Calculated properties

1. Sc-doped antipolar orthorhombic Pbca Hf₀.₇₅Zr₀.₂₅O₂ with 6.25% Sc on the cation sites and 1.56% charge-compensating O vacancies on the O sites, fully relaxed, single Hf₂₃Zr₇Sc₂O₆₃ SQS: r2SCAN+rVV10 (remark: not checked against measurements) shortest edge of the pseudocubic cell 5.002 Å, middle edge of the pseudocubic cell 5.068 Å, longest edge of the pseudocubic cell 5.222 Å
2. monoclinic ZrO₂, C_O–Ti_Zr complex, charge +1, spin 1/2, on the O site with 3 Zr at a mean 2.09 Å, about C1 symmetry, nucleus: Zr with 6 O at 2.04 to 2.28 Å and 1 C at 2.69 Å, 2.69 Å from the atom with the most spin: PBEsol on HSE06 geometries (remark: not checked against measurements; this charge is never the stable one) quadrupole coupling eQVzz/h of ⁹¹Zr -50.5 MHz
3. amorphous Ga-Zn oxide (Ga:Zn = 1:5), O atom (bonded to 1 Ga and 3 Zn at 1.85 to 2.11 Å), defect-free, quenched sample 3: r2SCAN meta-GGA (remark: such values missed their lab check; a learned potential made the glass) quadrupole coupling C_Q of ¹⁷O -2.95 MHz, field-gradient asymmetry η 0.42
4. gaseous BMe3(NHMe2), name: (dimethylamine)trimethylboron: ωB97M-V without VV10//ωB97X-D3(BJ) (remark: not checked against measurements) mean static electronic polarizability 13.5 Å³
5. Rh-Al compound RhAl [Pm-3m, cubic], vacancy-assisted Li migration, occupying the Al lattice site, associated with a missing Al atom: RPBE on r2SCAN geometries (remark: not checked against measurements; may not be converged with the cell's size) solute-vacancy binding energy (positive if they attract) -0.18 eV
6. gas-phase protolysis W((CH3)3CN)2(N(CH3)2)2 + CH3OH → W((CH3)3CN)2(N(CH3)2)(CH3O) + HN(CH3)2: ωB97X-D3(BJ) reaction entropy at 298 K and 1 bar 10.7 J/(mol K), zero-point contribution to the reaction enthalpy 3.1 kJ/mol
7. In-Ga-O in the amorphous phase (In:Ga at. ratio 1:5), O atom (bonded to 2 In and 1 Ga; 3.50 Å from the defect) at an O vacancy (charge 0; the missing O was bonded to 1 In and 2 Ga; nearest metals Ga at 1.5 Å, Ga at 1.7 Å, In at 2.2 Å, Ga at 3.5 Å and Ga at 3.6 Å): r2SCAN meta-GGA (remark: not checked against measurements; a learned potential made the glass; with the core hole its sign may differ) initial-state O 1s binding-energy shift (relative to its element's mean in the defect-free film) -0.27 eV, initial-state O 1s binding-energy shift (relative to the same atom without the defect) 0.14 eV
8. amorphous Ga-Zn oxide (Ga:Zn = 1:1), O atom (bonded to 2 Ga and 2 Zn at 1.91 to 2.01 Å), defect-free, quenched sample 8: r2SCAN meta-GGA (remark: such values missed their lab check; a learned potential made the glass; the sign means little, as η is near 1) quadrupole coupling C_Q of ¹⁷O 1.93 MHz, field-gradient asymmetry η 0.95
9. vapor-phase conversion of ZrF₄ and TiCl₄ into ZrClF₃ and TiCl₃F by exchange of ligands: CCSD(T)//ωB97X-D3(BJ) (remark: not checked against measurements) reaction enthalpy at 298 K 5.8 kJ/mol
10. amorphous Ga-Zn oxide (Ga:Zn = 1:2), Zn atom (bonded to 4 O; 3.97 Å from the defect) at an O vacancy holding one H (charge -1; as H on metal; the missing O was bonded to 1 Ga and 2 Zn; nearest metals Zn at 1.3 Å, Zn at 2.0 Å, Ga at 2.7 Å, Ga at 3.2 Å and Ga at 3.4 Å): r2SCAN meta-GGA (remark: such values missed their lab check; a learned potential made the glass; metals trap two of the electrons, and in HSE06 such forms are almost never as stable as charge +1) quadrupole coupling C_Q of ⁶⁷Zn 21.8 MHz, field-gradient asymmetry η 0.30
11. wurtzite GaN with Be on 16.7% of the cation sites and Ge on 16.7% of the cation sites, stress-free, one quasi-random Ga32Be8Ge8N48 cell: HSE06 hybrid DFT (remark: not checked against measurements) longitudinal sound speed along c at open circuit 8.37 km/s
12. gaseous AlCl2(OtBu), name: (tert-butoxo)dichloroaluminium: binary-encounter-Bethe (BEB) theory on G0W0 levels//ωB97X-D3(BJ) (remark: not checked against measurements) electron-impact ionization rate coefficient (Maxwellian electrons, kT = 2 eV) 3.1e-16 m³/s, electron-impact ionization rate coefficient (Maxwellian electrons, kT = 3 eV) 3.3e-15 m³/s, electron-impact ionization rate coefficient (Maxwellian electrons, kT = 5 eV) 2.5e-14 m³/s, electron-impact ionization rate coefficient (Maxwellian electrons, kT = 10 eV) 1.4e-13 m³/s
13. amorphous oxide with a metal composition of In:Ga:Zn = 1:4:1, O atom (bonded to 1 In, 2 Ga and 1 Zn; 2.63 Å from the defect) at interstitial H (charge -1; as H on metal; nearest metals In at 1.7 Å, Ga at 2.6 Å, In at 2.7 Å, Ga at 2.8 Å and Zn at 2.8 Å): r2SCAN meta-GGA (remark: not checked against measurements; a learned potential made the glass; usually not the lowest form at this charge; without the cell's charged background, about 0.2 eV higher per unit of positive charge; with the core hole its sign may differ) initial-state O 1s binding-energy shift (relative to its element's mean in the defect-free film) 0.10 eV, initial-state O 1s binding-energy shift (relative to the same atom without the defect) -0.58 eV
14. amorphous In-Ga-Zn oxide (In:Ga:Zn = 3:2:1), O atom (bonded to 2 In and 1 Ga; 3.12 Å from the defect) at an O vacancy holding one H (charge -1; as H on metal; the missing O was bonded to 2 In and 2 Ga; nearest metals Ga at 1.6 Å, Ga at 1.7 Å, In at 2.5 Å, In at 2.9 Å and In at 3.5 Å): r2SCAN meta-GGA (remark: such values missed their lab check; a learned potential made the glass; metals trap two of the electrons, and in HSE06 such forms are almost never as stable as charge +1; includes a lasting rearrangement of the glass) quadrupole coupling C_Q of ¹⁷O 5.19 MHz, field-gradient asymmetry η 0.29
15. clean (10-10) surface of GaN, Si atom (bonded to N and 3 C) of intact adsorbed SiMe3(NMe2), areal coverage of 1.01 per square nanometer: r2SCAN ΔSCF on r2SCAN+rVV10 geometries (remark: not checked against measurements; at best metastable, as a reacted form is lower) core-level Si 2p3/2 binding-energy shift (relative to Si bonded to N and 3 C in gaseous SiMe3(NMe2)) 0.32 eV, initial-state part of the Si 2p3/2 shift (relative to Si bonded to N and 3 C in gaseous SiMe3(NMe2)) 1.53 eV, final-state (screening) part of the Si 2p3/2 shift (relative to Si bonded to N and 3 C in gaseous SiMe3(NMe2)) -1.21 eV
16. aluminum arsenide (AlAs) [F-43m, cubic], recoil event initiated on the arsenic sublattice, struck atom bonded to 4 Al, 18.8 eV transferred, single event, 144 atoms per cell, 0 K, initial momentum along [0.32 -0.48 1], 26° off the direction to a bonded atom, Al lying 2.2 Å downrange at a lateral offset of 1.1 Å: r2SCAN molecular dynamics kinetic energy of the struck atom (at 676.29 fs) 0.75 eV, kinetic energy of the struck atom (at 1012.3 fs) 0.05 eV
17. cubic Y₂O₃, v_O–v_O complex, charge 0, atom: Y with 4 O at 2.26 to 2.29 Å, 2.3 Å from the defect: HSE06 ΔSCF on r2SCAN geometries (remark: such values missed their lab check, which had only other elements) core-level Y 3d binding-energy shift (relative to the same site in the perfect crystal) -0.89 eV, core-level Y 3d binding-energy shift (relative to the mean over Y's sites in the perfect crystal) -0.91 eV
18. trigonal YOF, N_O center: HSE06 hybrid DFT (remark: not checked against measurements) emission width at 300 K (electron capture at charge 0) 0.72 eV
19. Br-substituted hydroxylated hexagonal La₂O₃(0001) (rearranged OH termination, 2.5 OH replaced per nm²), 1.20 nm² surface cell: RPBE//r2SCAN+rVV10 (remark: a rebuilt layer, which a real surface needn't reach) shift of the vacuum level from the unmodified surface (against the potential deep in the slab) 1.27 eV
20. 4H-SiC, Mg_Si–Oᵢ complex, 4H polytype, charge +1, spin 1/2, on the quasi-cubic site of Si, about C1 symmetry, nucleus: O with 1 C at 1.31 Å, 1 Si at 1.70 Å and 1 Mg at 1.99 Å, part of the defect, 2.96 Å from the atom with the most spin: HSE06 hybrid DFT (remark: rough, as it's sensitive to the k-mesh) principal ¹⁷O hyperfine value (smallest in size) -0.73 MHz, principal ¹⁷O hyperfine value (middle in size) 1.39 MHz, principal ¹⁷O hyperfine value (largest in size) -3.03 MHz, core-polarization part of the isotropic ¹⁷O hyperfine coupling 0.10 MHz
21. diamond(100)-(2×1), with one H on each dimer atom, etch step (*C)2(*CH)CH + HF(g) + HF(g) → (*C)2(*CH)CF + HF(g) + H2(g) (HF replacing H, with a second HF as the proton's relay), 1.01 nm² surface cell: r2SCAN+rVV10 (remark: the saddle may be that of another motion; charges from the smooth valence density) Bader charge of the reacting C atom at the transition state 0.02 e
22. elementary step SiH₃Cl* → SiH₃* + Cl* on the Si termination of TaSi₂(10-12) at 7.9 nm⁻² Br precoverage, surface cell area 1.53 nm²: harmonic transition-state theory on r2SCAN+rVV10//rev-vdW-DF2 (remark: the same calculation in rev-vdW-DF2 missed its lab check on clean surfaces' barriers; the surface itself rearranges; the layer rearranges into a lower form than its reference; an adsorbed state may be short-lived; the layer has a lower arrangement that the search missed; the layer rearranges into a higher form than its reference, and a lower one may exist; may include a further rebuilding of the surface) log10 of the backward rate constant in s⁻¹ (300 °C, per site at unit coverages) 5.2
23. reaction Ti(N(CH3)2)2Cl2* → Ti(CH3NCH2)(N(CH3)2)Cl2* + H* on Si-terminated C54-TiSi2(111) precovered with 13.9 H per nm², surface cell area 1.36 nm²: optB88-vdW//rev-vdW-DF2 (remark: the same calculation in rev-vdW-DF2 missed its lab check on clean surfaces' barriers; the surface itself rearranges; may include a further rebuilding of the surface) activation barrier from the adsorbed reactant 1.42 eV, energy of the transition state relative to the gas-phase reactant 0.55 eV
24. MeCpPtMe3 + N₂H₄ thermal ALD process for Pt on Pt(111), doses: 10 Pa for 2 s then 100 Pa for 10 s, with 5 s purges: a mean-field microkinetic model on rev-vdW-DF2 (worse than guessing on published processes) (remark: this model missed its lab check; the model has no sink for the precursor's carbon, so any that stays limits growth; self-limited growth) net Pt growth per cycle (400 °C) 2.7 atoms/nm²